{"formula": "Ru(tmm)(CO)2 adsorbed on Ru(10-11)", "case": "tmm: trimethylenemethane", "xc": "RPBE//rev-vdW-DF2", "remark": "the same calculation in rev-vdW-DF2 missed its lab check", "formation energy relative to Ru(s), CH4(g), H2O(g) and H2(g) [eV]": 7.29}
{"formula": "Mo(cyclo[C(CHCH3)CHCHCHCHCH])(PhEt) adsorbed on Mo(321)", "case": "PhEt: ethylbenzene", "xc": "RPBE//rev-vdW-DF2", "remark": "the same calculation in rev-vdW-DF2 missed its lab check; close to its periodic image, so may depend on the cell's size", "formation energy relative to Mo(s), CH4(g) and H2(g) [eV]": 16.50}